First-principles data

Ga4TiIr5O20 (Cmmm) was studied in r2SCAN meta-GGA, where its volume equals 10.4 Å³/atom.